Task: estimate the LAK on r²SCAN geometries result for an O atom (bonded to 2 In and 2 Zn at 2.09 to 2.28 Å) in low-density a-InGaZnO$_{4}$ (ρ = 5.24 g/cm³) (defect-free, melt-quenched sample 7) (remark: such values missed their lab check; a learned potential made the glass).
Answer: ¹⁷O QCC (C_Q) -2.14 MHz